crystal & system & method & remark & Si 2p core-level shift (CLS) referenced to the same atom in the defect-free cell [eV] \\
\hline
SiO2/Si(001) interface & Si atom (bonded to 3 Si at 2.34 to 2.39 Å and 1 P at 2.35 Å; bonded to the added P; 2.4 Å into the Si from the interface) at P on Si's site with added H (charge +2; 2.7 Å into the Si from the interface) in a stack & HSE06 ΔSCF & atoms' shifts narrowly missed their lab check; one small model of the interface; the frozen core made Si's shifts 12% too large in test molecules & 1.24 \\